Simulation summary

With r2SCAN, we obtain for WRu6Ti5 in Cmmm (keeping the WRu6Al5 lattice) a calculated band gap of 0.00 eV.
Calculations on CsLiOsO4 in I-4 with PBEsol yield a shear modulus (Hill average) of 6.93 GPa, a Young's modulus (Hill average) of 18.25 GPa, an elastic constant C11 of 31.53 GPa, an elastic constant C12 of 3.61 GPa, an elastic constant C13 of 12.37 GPa and an elastic constant C33 of 32.03 GPa.
Calculations on MnFe8Pd3 in Pmmm with PBEsol yield a volume of 12.5 Å³/atom.
With LDA, we obtain for RuCuCo in Pmm2 (remark: doubtful: it includes the strain energy of another functional's geometry) an energy of formation of 0.26 eV/atom.
With PET-MAD-S 1.6 (machine-learned potential), we obtain for LaRu2Si in Cmcm a lowest optical phonon at the zone centre (negative if imaginary) of 64.38 cm⁻¹.
With SOGGA, we obtain for La4CuPdSn8 in Cm a density of states within about 0.4 eV of the Fermi level of 0.408 states/eV per atom.
Calculations on Cs2AuI3Br2 in P-1 with r2SCAN yield a density of 4.651 g/cm³, a mean distance to the nearest neighbour of 2.980 Å, a lattice constant a of 7.356 Å, a lattice constant b of 7.724 Å, a lattice constant c of 7.937 Å and a mean distance from the Cs site to its 8 nearest neighbours of 3.894 Å.
With PBEsol, we obtain for MgSe2 in C2/c an elastic Debye temperature of 219.4 K.
Calculations on TaNiB in Cmcm with r2SCAN yield a volume of 11.0 Å³/atom.
Calculations on IrGa in R-3m with SCAN yield a density of states within about 0.2 eV of the Fermi level of 0.571 states/eV per atom and a mean Fermi velocity of 6.694 10⁵ m/s.
Calculations on ZnGaF5 in Immm (+3% uniaxial strain along [100], other dimensions held) with GLLB-SC yield a calculated band gap of 7.26 eV.
With PET-OMat-S (machine-learned potential), we obtain for Nb4Ru2Mo3 in P-3m1 a lowest optical phonon at the zone centre (negative if imaginary) of 120.5 cm⁻¹.